Q: What does r²SCAN+rVV10 give for tetrakis(dimethylamido)hafnium adsorbed on a full inhibitor layer of butyltrihydroxysilane (bound by Si(nBu)(OH)3 + OH* → SiC4H11O3* + H2O; 4.2 per nm²), less one molecule per cell, on amorphous HfO2 with 6.7 OH per 100 Å² of surface (1.19 nm² cell) (remark: one patch of a glass that a learned potential made; the reference layer relaxed to a lower form)?
A: The shortest distance from the molecule's N to an inhibitor's H is 1.84 Å, the height of the precursor's Hf above the undisturbed layer's top heavy atom is 1.4 Å and the net Bader charge of the adsorbed molecule is 0.06 e.